First-principles data

| formula | symmetry | functional | result |
|---|---|---|---|
| BiSF | P212121 | r2SCAN+rVV10 | average volume per atom 19 Å³/atom |
| SnTa2Se4 | R3m | GGA-PBE | calculated E_gap 0.0 eV |
| Hf3SiN | Cmcm | r2SCAN meta-GGA | enthalpy of formation -1.2 eV per atom |
| LaCuSn | P63/mmc | r2SCAN meta-GGA | total magnetic moment per atom 0.0 Bohr magnetons per atom |